Simulation summary

PBEsol run on In2Al2P3Sb (#6) finished: bulk modulus B_0 = 64 GPa
PBEsol run on barium lithium selenide (BaLi2Se2) (#139) finished: bulk modulus B_0 = 41 GPa
PET-MAD-S 1.6 (machine-learned potential) run on Al4P2AsSb (#8), on the lattice of Ga4P2AsSb finished: bulk modulus B_0 = 70 GPa
SevenNet-0 (machine-learned potential) run on bcc Fe (Im-3m) finished: bulk modulus B_0 = 96 GPa; vs measured: bulk modulus 165 GPa